Simulation summary

Bi3Sb2Te2(110) surface (#12), t_film = 8.5 Å | DFT (PBEsol) | density of states N(E) averaged over approximately EF ± 0.2 eV: 0.381 states/eV per atom
SrCa5Zn4 (P4/mmm), (101) surface, 10.8 Å film | r²SCAN+rVV10 (remark: doubtful) | density of states N(E) averaged over approximately EF ± 0.2 eV: 0.862 states/eV per atom
Y2BiO2 (I4/mmm, no. 139), Al atom occupying a Bi lattice site, sublattice concentration 1/5 | r²SCAN+rVV10 | density of states N(E) averaged over approximately EF ± 0.4 eV: 0.234 states/eV per atom
Hf3SnSe6Te2 (#8) | HSE06+D3(BJ) | calculated band gap: 0.00 eV
TaNbMoP3 (#38), neutral Ta_Mo, cell size N_atoms = 30 | r2SCAN meta-GGA | mean outward displacement of first-shell atoms from the defect site: 0.024 Å | maximum host-atom displacement Δr_max: 0.025 Å
LuCu2O4 (#88), neutral V_Cu, 28-atom supercell, elemental reference states | MACE-MPA-0 (machine-learned potential) | formation enthalpy: 2.29 eV
ordered Ag2Te0.5Se2.5 (#87) | BEEF-vdW | density of states N(E) averaged over approximately EF ± 0.4 eV: 0.502 states/eV per atom
ordered NbW0.5Mo1.5 (#65), neutral Nb_W, 36-atom supercell, elemental reference states | HSE06 hybrid DFT (remark: doubtful: it includes the strain energy of another functional's geometry) | formation enthalpy: -0.20 eV
BaIn4Ge2 (#136), Sn_Ge, 1 out of 8 | HSE12 | density of states N(E) averaged over approximately EF ± 0.4 eV: 0.397 states/eV per atom
HfPdAgAl (#216) | r2SCAN meta-GGA | density of states N(E) averaged over approximately EF ± 0.2 eV: 0.369 states/eV per atom | average vF: 5.477 10⁵ m/s
ScHfIrPd(110) surface (#216), t_film = 4.6 Å | HISS+SOC | density of states N(E) averaged over approximately EF ± 0.2 eV: 0.549 states/eV per atom
Y3GeTe2(010) surface (#12), t_film = 19.0 Å | vdW-DF3-opt1 (remark: doubtful: it includes the strain energy of another functional's geometry) | E_surf: 1.47 J/m^2
Ti2Nb2CN3 (#123) | r2SCAN meta-GGA | a-axis lattice constant: 3.079 Å | cell length c: 8.696 Å | ρ_calc: 6.761 g/cm³ | nearest-neighbor distance averaged over all atoms: 2.156 Å | minimum atomic pair distance r_min: 2.135 Å
Ca2LuSbO6(11-20) surface (#148), t_film = 11.4 Å | DFT (PBEsol) | E_surf: 1.24 J/m^2
Ti2WRh(110) surface (#123), t_film = 8.7 Å | DFT-LDA (remark: doubtful: it includes the strain energy of another functional's geometry) | E_surf: 2.78 J/m^2
Pt4Si (P4/nmm), (100) surface, 7.9 Å film | BLYP (remark: doubtful: it includes the strain energy of another functional's geometry) | E_surf: 1.17 J/m^2